DFT results

[HSE06 on r²SCAN geometries] amorphous oxide with a metal composition of In:Ga:Zn = 1:3:2, In atom (bonded to 6 O; 2.78 Å from the defect) at an O vacancy (charge +2; the missing O was bonded to 1 In, 1 Ga and 2 Zn; nearest metals Ga at 1.9 Å, Zn at 2.3 Å, Zn at 2.3 Å, In at 2.8 Å and Zn at 3.4 Å) (remark: such values missed their lab check, which had only other elements; a learned potential made the glass): quadrupole coupling C_Q of ¹¹⁵In = 281 MHz
[HSE06-D3(BJ)//r²SCAN+rVV10] clean (001) facet of m-HfO2, etch step CH2F2(g) → CH2F (on 1 Hf and 1 O) + F (on 2 Hf), with the surface's Hf-O parted (CH2F2 breaking its C-F bond), cell area 1.06 nm² (remark: not checked against measurements; the surface is metastable, as it has a lower form): adsorption energy before reaction (negative if bound) = -0.66 eV, reaction energy (from the separated reactants to the product) = -3.33 eV
[TASK on r²SCAN geometries] InAs (F-43m) with Hg replacing 3.12% of the In atoms (5.6×10²⁰ cm⁻³), periodically arranged neutral impurities, cell dimensions from r2SCAN+rVV10 for the undoped crystal, no spin-orbit interaction (remark: not checked against measurements): Fermi level below the valence band edge (undoped host with as many holes in rigid bands) = 0.188 eV, density of states at the Fermi level (undoped host with as many holes in rigid bands) = 4.5e+21 per eV per cm³
[DD-r²SCAN] wurtzite BeO in P63mc, V(O) center, N↑ − N↓ equivalent to 0 μB at q = -2 and 1 μB at q = -3 (remark: one charge is never the lowest (negative U)): mass-weighted displacement ΔQ between the charge states (-2/-3) = 2.62 amu^½ Å, largest displacement of an atom between the charge states (-2/-3) = 0.63 Å
[PBEsol on HSE06 geometries] HfZrO4 in Pc, Y on Zr's site next to interstitial H, polar orthorhombic phase, Hf and Zr in alternate (001) planes, charge -1, spin 1/2, about C1 symmetry, nucleus: Zr with 7 O at 2.11 to 2.28 Å and 1 H at 2.50 Å, with the most spin (remark: hardly checked against measurements for such a metal; this charge is never the stable one; the orbital term is left out, and may be large; the isotropic part lacks core polarization): axial ⁹¹Zr hyperfine coupling b (A∥ = a + 2b) = -15.9 MHz
[HSE06 on r²SCAN geometries] GaAs in F-43m, Ga vacancy at the perfect screw dislocation, Burgers vector 1/2⟨110⟩, line along ⟨110⟩, core structure: glide set, reconstructed with a double period, one defect per 16.0 Å of line (remark: not checked against measurements): most stable charge state (at the core, Fermi level at mid-gap) = -1 e, most stable charge state (in the bulk, Fermi level at mid-gap) = -2 e, transition level above the bulk valence band (+1/-1, at the core) = 0.46 eV, transition level above the bulk valence band (+3/+1, in the bulk) = 0.19 eV, transition level above the bulk valence band (+1/-2, in the bulk) = 0.51 eV, transition level above the bulk valence band (-2/-3, in the bulk) = 0.71 eV
[HSE06] 4H-SiC, Ru(Si) center, 4H polytype, charge -1, spin 1/2, on the hexagonal site of Si, about Cs symmetry, nucleus: C with 3 Si at 1.85 to 1.87 Å and 1 Ru at 2.00 Å, 2.0 Å from the atom with the most spin, mean of 2 alike: principal ¹³C hyperfine value (smallest in size) = -2.67 MHz, principal ¹³C hyperfine value (middle in size) = -11.7 MHz, principal ¹³C hyperfine value (largest in size) = -12.7 MHz, core-polarization part of the isotropic ¹³C hyperfine coupling = -1.46 MHz
[rev-vdW-DF2//r²SCAN+rVV10] F-covered amorphous Al2O3 (7.2 F atoms/nm²), ligand transfer F* + SiBr4 → Br* + SiFBr3, which hands Br to a top Al atom (originally bonded to 2 O and 2 F), cell area 1.11 nm² (remark: r2SCAN+rVV10 missed its lab check on barriers; one patch of a glass that a learned potential made; the surface is metastable, as it has a lower form): activation barrier (from the adsorbed state) = 0.71 eV, transition-state energy (relative to the separated reactants) = 0.15 eV, reverse barrier (from the adsorbed products) = 0.69 eV, overall barrier (largest rise from any state to a later one, desorption included) = 0.71 eV